Simulation summary

Within LAK on r²SCAN geometries, a Zn atom (bonded to 4 O; 3.62 Å from the defect) at an O vacancy holding one H (charge +1; as H on metal; the missing O was bonded to 2 Ga and 1 Zn; nearest metals Ga at 1.8 Å, Zn at 2.0 Å, Ga at 2.7 Å, Zn at 3.1 Å and Zn at 3.6 Å) in low-density amorphous InGaZnO4 (5.24 g/cm³) (remark: such values missed their lab check; a learned potential made the glass) is found to have a ⁶⁷Zn quadrupole coupling constant (C_Q) of 33.0 MHz.